First-principles data

DFT (PBE) predicts that YP [Fm-3m] has a density of states N(E) averaged over approximately E_F ± 0.2 eV of 0.109 states/eV per atom.